Simulation summary

- VHfCN [I41md]: optB88-vdW (remark: doubtful: it includes the strain energy of another functional's geometry) formation energy -1.18 eV atom⁻¹
- Ga2Ti6C [No. 123]: PBEsol formation energy -0.53 eV atom⁻¹
- ordered Ga0.2Al0.8Sb0.4As0.6 [No. 160]: LDA (remark: doubtful: it includes the strain energy of another functional's geometry) formation energy -0.27 eV atom⁻¹
- AlHgSe [No. 187]: MACE-MPA-0 (machine-learned potential) formation energy -0.45 eV atom⁻¹
- Au2InSnSb2 [R3m]: PET-OMat-S (machine-learned potential) formation energy -0.09 eV atom⁻¹
- HgMnSeTe [No. 156]: HSE06 (remark: not the ground state) formation energy -0.56 eV atom⁻¹
- RhSn2 [I4/mcm]: PBEsol formation energy -0.46 eV atom⁻¹
- Pb2MgSnTe4 [P4mm]: PET-OMat-S (machine-learned potential) formation energy -0.46 eV atom⁻¹
- SnMgK2S4 [No. 121]: MACE-MPA-0 (machine-learned potential) formation energy -1.03 eV atom⁻¹
- MoHfSe2Te2 [No. 164]: rVV10 formation energy -0.63 eV atom⁻¹
- Pt7CoGe2 [No. 8]: PBEsol formation energy -0.16 eV atom⁻¹
- ordered In0.25Ga0.75As0.25P0.75 [No. 160]: LDA (remark: doubtful: it includes the strain energy of another functional's geometry) formation energy -0.31 eV atom⁻¹
- Pd3Na2O4 [No. 71]: PBEsol formation energy -0.88 eV atom⁻¹
- AlTi2 [No. 194]: AM05 formation energy -0.32 eV atom⁻¹
- Ti2Ge [No. 140]: PBEsol formation energy -0.63 eV atom⁻¹
- CaSnO3 [Cmcm]: HSE06 (remark: doubtful: it includes the strain energy of another functional's geometry) formation energy -2.30 eV atom⁻¹
- Sn3Ag2Ba [No. 191]: MACE-MPA-0 (machine-learned potential) formation energy -0.29 eV atom⁻¹
- Zn5MgTe6 [No. 156]: PET-OMAD-S (machine-learned potential) formation energy -0.46 eV atom⁻¹
- Na3ZnF6 [C2/m]: PET-MAD-S 1.6 (machine-learned potential) formation energy -2.58 eV atom⁻¹
- AgCu2Ni [No. 10]: LDA (remark: doubtful: it includes the strain energy of another functional's geometry) formation energy 0.18 eV atom⁻¹
- Pd5InAs [No. 123]: PBEsol formation energy -0.51 eV atom⁻¹
- PtCa3O4 [No. 139]: MACE-MPA-0 (machine-learned potential) formation energy -2.30 eV atom⁻¹
- PbAlLa2 [No. 38]: LDA (remark: doubtful: it includes the strain energy of another functional's geometry) formation energy -0.52 eV atom⁻¹
- Ga2AuSc3 [No. 123]: optB88-vdW (remark: doubtful: it includes the strain energy of another functional's geometry) formation energy -0.70 eV atom⁻¹